When Clᵢ in 2H-Se₂W is calculated with r2SCAN+rVV10, the nearest-neighbour distance dNN of Cl (neighbour: Se), charge +1 is 2.25 Å and the nearest-neighbour distance dNN of Cl (neighbour: Se), charge -1 is 2.71 Å.
When the reaction N-H* + Zr(NMe2)4 → N-Zr(NMe2)3* + HNMe2 (first ligand exchange) on β-Si₃N₄(0001) surface with 6.0 NH₂/nm² and 6.0 NH/nm² (1.50 nm² cell) is calculated with HSE06-D3(BJ)//r2SCAN+rVV10 (remark: not checked against measurements), the adsorption energy before reaction (negative if bound) is -0.98 eV, the overall reaction energy, from separated reactants to separated products is -0.76 eV, the reaction energy from separated reactants to adsorbed products, before desorption is -0.83 eV and the ΔE_des of the gaseous product is 0.06 eV.
We ran BEEF-vdW on rev-vdW-DF2 geometries on an ordered monolayer of the thiol C6HF5S (R-SH → RS* + ½ H2, R = pentafluorophenyl) on bare (111)-oriented copper surface (3.04 molecules per nm², 1 per cell) (remark: this kind of calculation missed its lab check; without the metal adatoms that real thiolates bind; such changes were mostly too negative) and found that its Φ_coated − Φ_uncoated is 0.41 eV.
We ran r²SCAN on Ptᵢ in 4H-CSi (space group P6₃mc, No. 186) (net spin 0 μB at charge 0 and 1 μB at charge -1) (remark: from an extrapolated curve; such values missed their lab check) and found that its E(q = -1, Req of q = 0) − E(q = -1, Req of q = -1) is 0.63 eV and its Huang–Rhys factor in charge state -1, starting from the geometry of charge state 0 is 20.
We ran r2SCAN-D4/SMD//B3LYP-D4 with no outer waters on the aqueous conversion of [Ti(OH)₄(H₂O)₂] and C₆H₉NO₆ into [Ti(C₆H₆NO₆)(OH)(H₂O)] with elimination of 4 H₂O (ligand, in any protonation state: nitrilotriacetate) (remark: not checked against measurements, and ωB97M-V/SMD's mean absolute error on binding constants is 8.1 log units) and found that its log K at 25 °C is 18.4.
We ran rev-vdW-DF2 on the dissociation of adsorbed H₂ into 2 H adatoms on Ru(0001) at an acetylacetonate coverage of 2.5 nm⁻² (1.59 nm² cell, acac: acetylacetonate) (remark: this method missed its lab check on clean surfaces' barriers) and found that its forward barrier Ea,fwd, referenced to the adsorbed reactant is 0.01 eV, its transition-state energy relative to the separately adsorbed products is 0.78 eV and its transition-state energy relative to the gas-phase reactant is -0.47 eV.
We ran r2SCAN+rVV10 on Hf₀.₅Zr₀.₅O₂:La (Pca2₁, 6.25% cation-site substitution, 1.56% of O sites vacant for charge balance) (clamped to the polar phase's (001) plane at -2% biaxial strain, in its own lowest orientation, one quasi-random Hf15Zr15La2O63 cell) and found that its La effective coordination number is 6.5, its average length of bonds to La is 2.393 Å, its Hf effective coordination number is 6.7, its average length of bonds to Hf is 2.130 Å, its Zr effective coordination number is 6.5 and its average length of bonds to Zr is 2.139 Å.
We ran r²SCAN on a free-standing (111) slab, 1.84 nm thick, of CoSi₂ (space group Fm3̄m, No. 225) (18 atomic layers, both faces Si-terminated and cut 0.77 Å above the next Co layer, with 8.2 F atoms/nm² adsorbed in an ordered layer on the top face, 300 K, current along [1-21]) (remark: not checked against measurements; partly reconstructed from the ideal cut) and found that its width-normalized ballistic conductance at ΔEF = -0.2 eV is 16.6 G₀/nm, its width-normalized ballistic conductance at ΔEF = -0.1 eV is 16.6 G₀/nm, its width-normalized ballistic conductance at ΔEF = +0.1 eV is 15.3 G₀/nm and its width-normalized ballistic conductance at ΔEF = +0.2 eV is 14.2 G₀/nm.
When (111) cleavage through a layer of substitutional Ag on Al sites in Al (space group Fm3̄m, No. 225) (3.63 Ag per nm² or 1 per 4 primitive cells of the plane, neutral cell, cut between atomic planes 2.30 Å apart) is calculated with RPBE on rescaled r2SCAN geometries (remark: not checked against measurements), the ideal work of separation to form two relaxed surfaces is 1.333 J m-2.
When Siᵢ in rhombohedral Sb₂Te₃ is calculated with r2SCAN+rVV10 with HSE06 band edges (remark: a further charge may be stable; a lower state may be missing; this method missed its lab check), the most positive stable charge is 2 e and the lower limit of the stable charge states is 0.00 e.
We ran RPBE ΔSCF on r2SCAN+rVV10 geometries on a surface Ti atom (bonded to 3 O, and to O of the adsorbate; 0.6 Å above the adsorbate-free surface's top heavy atom) beside intact adsorbed OH on (111)-oriented TiN with O on every N site of the next growth layer and H attached to one of every three such O atoms (coverage 1.08 per nm²) (remark: its lab check passed, but had no case like this; an idealized termination; at best metastable, as a reacted form is lower; a bond of the surface opens) and found that its Ti 2p3/2 chemical shift referenced to the substrate's own Ti 2p3/2 line is 1.15 eV.
We ran rev-vdW-DF2//r2SCAN+rVV10 on pristine MgO(100) after adsorption of 2.8 HCl/nm² (1.41 nm² cell) (remark: a rebuilt layer, which a real surface needn't reach) and found that its shift of the vacuum level from the unmodified surface, relative to the potential deep in the slab is 1.54 eV.
We ran PBE0-D3(BJ)//ωB97X-D3(BJ) on gaseous MoCp(CO)2⁻ (singlet, anion of: dicarbonyl(cyclopentadienyl)molybdenum) and found that its ΔE_elec(triplet − singlet) is 0.14 eV.
When anatase TiO2 with 1 Pb for Ti and 2 F for O in 8 formula units (lowest arrangement found, stress-free, space group P-42m, the ideal anatase cell's axes a ≤ b, single domain at 0 K and fixed strain) is calculated with LDA (remark: the same calculation in r2SCAN+rVV10 missed its lab check), the orientationally averaged static dielectric constant is 36.3, the static dielectric constant along a is 42.1, the static dielectric tensor component εbb is 42.1 and the zero-frequency relative permittivity for E ∥ c is 24.8.
When the gas-phase ion-pair formation e⁻ + Ga(EtCp)Me → Ga(EtCp)⁺ + CH3⁻ + e⁻ is calculated with PBE0-D3(BJ)//ωB97X-D3(BJ) (remark: not checked against measurements), the thermodynamic threshold energy at 0 K is 8.15 eV.
We ran r2SCAN with HSE06 band edges + a polaron self-interaction correction on Nb_Ti in rutile (O₂Ti) (remark: less sure for a partly filled d or f shell; the host's gap is unsure; this method missed its lab check) and found that its charge-state transition level (+/0) referenced to the VBM is 3.21 eV and its charge-state transition level (+/0) under the CBM is 0.17 eV. Experiment gives O2Ti (phase not stated) a defect level below the conduction band of 0.05 eV (for Nb, donor, approximate ionization energy) and a defect level below the conduction band of 0.2 eV (for Nb, donor, impurity ionisation energy).
When a Cl atom (in Cl3Si; bonded to Si; one of 3 alike) of reacted SiHCl3 (split into Cl3Si (on O) and H (on Si)) on dehydrated amorphous SiO₂ with strained, exposed Si sites and 1.4 free OH/nm² (coverage 0.69 per nm²) is calculated with r2SCAN ΔSCF on r2SCAN+rVV10 geometries (remark: not checked against measurements; one small patch, and a learned potential made the glass; the surface is metastable, as it has a lower form; other products may be lower), the chemical shift ΔEb of the chlorine 2p3/2 binding energy relative to chlorine bonded to silicon in SiHCl₃ vapour is -0.56 eV, the initial-state Cl 2p3/2 chemical shift referenced to Si-bonded Cl in the free SiHCl₃ molecule is -0.04 eV and the screening term in ΔEB(Cl 2p3/2) relative to Si-bound Cl in SiHCl₃(g) is -0.52 eV.
We ran PBE0-D3(BJ)//ωB97X-D3(BJ) on the gas-phase dissociative electron attachment e⁻ + ZnCpMe → ZnCp⁻ + CH3 (remark: not checked against measurements) and found that its thermodynamic threshold energy at 0 K is 1.19 eV.
We ran r2SCAN+rVV10 on the reaction C5HF6O2* + H* → Hhfac at a full inhibitor layer of hexafluoroacetylacetone (enol) (bound by Hhfac + OH* → C5HO2F6* + H2O; 2.5 per nm²) on amorphous HfO₂ surface with an OH density of 6.7 nm⁻² (1.19 nm² cell) (remark: one patch of a glass that a learned potential made) and found that its QTAIM charge of the reacting H atom at the transition state is 0.68 e.
We ran B2GP-PLYP-D3(BJ)//ωB97X-D3(BJ) on the loss of NH₂ from BH(NH₂)₂ to give BH(NH₂) in the gas phase (remark: not checked against measurements) and found that its D_0 is 5.46 eV.
When one Y atom on a free-standing h-BN sheet, one layer thick, with a 21.8° grain boundary built from 5-7 dislocation cores with B-B bonds is calculated with HSE06+rVV10 on r2SCAN+rVV10 geometries (remark: not checked against measurements), the permeation barrier through the sheet from the upper side, relative to the adsorption site where the atom lands is 4.77 eV and the Ea for penetration of the sheet from below, from the landing site is 4.77 eV.
When Si (space group Fd3̄m, No. 227) (in compression along [111], other stresses relaxed) is calculated with RPBE (remark: not checked against measurements), the ideal compressive strength (first maximum of the true stress) is 25.0 GPa and the compressive ε_eng at σ_peak is 18 %.
When a C atom (bonded to 4 Si at 1.89 to 1.91 Å; 5.9 Å into the 4H-SiC from the interface at the C face (000-1) of 4H-SiC) in a stack of Al₂O₃/4H-SiC(0001) interface is calculated with PBEsol ΔSCF on HSE06 geometries (remark: atoms' shifts narrowly missed their lab check; one small model of the interface), the C 1s core-level shift with respect to the mean binding energy in the 4H-SiC interior is 0.03 eV, the C 1s core-level shift in the initial-state approximation with respect to the average line inside the 4H-SiC is 0.03 eV and the final-state (relaxation) component of the C 1s chemical shift referenced to the mean peak position inside the 4H-SiC is 0.00 eV.
We ran HSE06-D3(BJ)//r2SCAN+rVV10 on the reaction Cu(CH3CN)* + 2 Cl* → Cu vacancy + CuCl2(CH3CN)(g) at a top Cu atom (originally bonded to 4 Cl) on CuCl₂ (001) surface (1.67 nm² cell) (remark: not checked against measurements; a lower magnetic state may exist; a state may be metastable; another spin state is close in energy; includes a change of distant moments; its electronic state is in doubt) and found that its ΔE_des of the etch product is 2.25 eV.